First-principles data

According to DFT (LDA), Be₃CdSe₂Te₂ in C2, monoclinic (remark: doubtful: it includes the strain energy of another functional's geometry) has a mixing enthalpy with respect to I4̄2d Be₂SeTe and I4̄2d Cd₂SeTe of 37.86 meV/atom.